InScY2N4 in C2/m, No. 12, neutral Va_Y (site 1 of 2), 32-atom cell by DFT-LDA (remark: doubtful: the moment doesn't fit the electron count, so bands are partly filled on this k-mesh) => computed widest band gap in the vicinity of the Fermi level 1.228 eV, computed energy separation between the highest filled and lowest empty states 0.000 eV
Ni2AsSe2 in P63/mmc, No. 194, 2D slab, 2 layers by r2SCAN+D3(BJ) => average nearest-neighbor distance 2.372 angstrom, vertical height h between the lowest and highest atoms 12.37 angstrom, average interlayer spacing 7.547 angstrom
SnAg2MgSe4 in I-4, No. 82, Ga_Sn, 1 in 4 by r2SCAN meta-GGA => a-axis length 6.088 angstrom, unit-cell parameter c 11.63 angstrom, mean dopant-site bond length (CN = 4) 2.415 angstrom, ΔV_atom/V_atom -1.733 %
Zn2HgSSe2 in I-4m2, No. 119 by vdW-DF3-opt1 => computed widest band gap in the vicinity of the Fermi level 0.238 eV, computed energy separation between the highest filled and lowest empty states 0.238 eV
Ra2YMoO6 in Fm-3m, neutral H interstitial, 30-atom cell, from the pure elements by GGA-PBEsol (remark: doubtful: the cell's symmetry or starting geometry may have kept it from a lower structure) => formation energy 2.30 eV
PbKF2Br in Cmcm, No. 63, (100) slab, 8.9 Å film by r2SCAN meta-GGA => surface energy γ 0.35 J/m^2
PtNi11W4 in I-42m, No. 121 by r2SCAN-L => density of states within about 0.4 eV of the Fermi energy 0.423 states/eV per atom
CuPdMgO4 in Imma, No. 74, Zn_Cu, 1 in 4 by r2SCAN meta-GGA => substitutional energy -1.68 eV